Simulation summary

Compound; Case; Method; Remark; Result
bare monoclinic HfO2(001); "C atom (bonded to H, 2 C and Ru, and to Hf of the surface; one of 2 alike) of intact adsorbed RuCp2, coverage 0.95 per nm²"; r2SCAN on r2SCAN+rVV10 geometries; "the surface is metastable, as it has a lower form; a bond of the surface opens"; "ground-state partial charge on C from Bader analysis -0.29 e; final-state partial charge on C from Bader analysis, including the charge of the core hole -1.28 e; increase in the adsorbate's Bader electron population with the core hole (an overestimate of the charge transfer) 0.11; max–min spread in initial-state C 1s chemical shifts among like atoms 0.07 eV"
Cl–Si(100)(2×1) with one Si–Cl bond per dimer atom; "C atom (in CH2O; bonded to 2 H and O, and to Si of the surface) of reacted HCHO (inserted into a surface Si-Si bond), surface coverage 0.85 nm⁻²"; r2SCAN on r2SCAN+rVV10 geometries; other products may be lower; "ground-state partial charge on C from Bader analysis -0.21 e; final-state partial charge on C from Bader analysis, including the charge of the core hole -0.84 e; increase in the adsorbate's Bader electron population with the core hole (an overestimate of the charge transfer) 0.39"